HSE06 hybrid DFT gives Pd on Ga's site in zinc-blende GaAs (F-43m) (charge -1) (remark: rough, as its electronic state depends on the k-points; rough, as an atom is too loosely held to be harmonic; the force constants are rough) a Pd–As stretching force constant for the 4 nearest As neighbors of 5.8 eV/Å².